First-principles data

According to GFN1-xTB (tight binding), a 2D sheet of B2PN has an in-plane ⟨Y_2D⟩ of 166.9 N/m.
According to PET-MAD-S 1.6+D3(BJ) (machine-learned potential), a 2D sheet of ordered Sn0.5Si0.5SSe has an in-plane ⟨Y_2D⟩ of 72.16 N/m.
According to MACE-MPA-0 (machine-learned potential), a 2D sheet of BaFI has an in-plane ⟨Y_2D⟩ of 30.33 N/m.
At the optB88-vdW level, a 2D sheet of Al2ZnP2I2 shows an in-plane ⟨Y_2D⟩ of 21.43 N/m.
At the CHGNet 0.3.0 (machine-learned potential) level, a 2D sheet of FeCl3 (remark: not the ground state) shows an in-plane ⟨Y_2D⟩ of 14.65 N/m.
At the PBEsol level, a 2D sheet of ZrHf2Se4S2 shows an in-plane ⟨Y_2D⟩ of 70.60 N/m.
At the SevenNet-l3i5 (machine-learned potential) level, a 2D sheet of NbS2 shows an in-plane ⟨Y_2D⟩ of 71.98 N/m.
According to GFN1-xTB (tight binding), a 2D sheet of GeC has an in-plane ⟨Y_2D⟩ of 116.4 N/m.
According to PBEsol, a 2D sheet of Hf3Se2S4 has an in-plane ⟨Y_2D⟩ of 77.15 N/m.